First-principles data

Task: estimate the MS-B86bl result for Cs2CrBr6 (Fm-3m) (+1% uniaxial strain along [110]).
Answer: DOS near EF (about ±0.2 eV) 1.637 states/eV per atom, spin polarization P close to the Fermi level 52.56 % and largest on-site spin moment 2.812 μ_B

Task: estimate the LDA result for Br6 Cs2 Ta1 (P-3m1).
Answer: DOS near EF (about ±0.2 eV) 0.864 states/eV per atom

Q: What does LDA give for Co1 In1 Ti1 Zr1 (P4mm)?
A: The DOS near EF (about ±0.2 eV) is 0.949 states/eV per atom and the mean carrier speed at the Fermi energy is 2.456 10⁵ m/s.

Task: estimate the r2SCAN+SOC result for Pd1 Si2 Sr1 (Cmcm).
Answer: DOS near EF (about ±0.2 eV) 0.407 states/eV per atom

Task: estimate the PBEsol result for O1 Sc2 Ti1 (P6_3/mmc) ((0001)-plane biaxial strain: +1%).
Answer: DOS near EF (about ±0.2 eV) 0.855 states/eV per atom, strain energy 2.311 meV atom⁻¹ and ⟨σ∥⟩ (tension positive) 2.539 GPa

Q: What does HSE06 give for Cr1 P1 Pd1 (P-62m) (moments aligned in the same direction)?
A: The DOS near EF (about ±0.2 eV) is 0.131 states/eV per atom, the spin polarization P close to the Fermi level is -14.53 % and the largest on-site spin moment is 3.328 μ_B.

Task: estimate the HSE06 result for LaPd2Al2 (P4/nmm) (+1% biaxial strain in the (001) plane).
Answer: DOS near EF (about ±0.2 eV) 0.473 states/eV per atom, strain energy 1.243 meV atom⁻¹ and ⟨σ∥⟩ (tension positive) 1.214 GPa

Task: estimate the r2SCAN+SOC result for Hf3Pb2 (P4/mbm).
Answer: DOS near EF (about ±0.2 eV) 0.657 states/eV per atom

Task: estimate the HSE06 result for Bi1 S1 Sc2 (R-3m).
Answer: DOS near EF (about ±0.2 eV) 0.403 states/eV per atom, mean carrier speed at the Fermi energy 5.611 10⁵ m/s, isotropic shear modulus μ (Hill approximation) 48.71 GPa, polycrystalline Young's modulus (Hill) 122.0 GPa, single-crystal elastic constant C11 135.0 GPa and single-crystal elastic constant C12 40.28 GPa

Q: What does HSE12s give for In7 Mg1 (Fm-3m) (remark: doubtful)?
A: The DOS near EF (about ±0.2 eV) is 0.481 states/eV per atom.

Q: What does PBEsol give for Au3 In2 Pd3 (Pmmm) (-1.5% [001] uniaxial strain, lateral dimensions fixed) (remark: doubtful: the k-mesh, or the interpolation on it, may be too coarse)?
A: The DOS near EF (about ±0.2 eV) is 0.369 states/eV per atom.

Q: What does TASK give for Au3 Pd1 Sn6 (P3m1) ((0001)-plane biaxial strain: -0.8%) (remark: doubtful: the average over energy may be far from the value at the Fermi level itself, and can even change the other way)?
A: The DOS near EF (about ±0.2 eV) is 0.368 states/eV per atom.